DFT results

[HSE06] PrTaO4 (space group P2_1/c): volume = 13.4 A^3/atom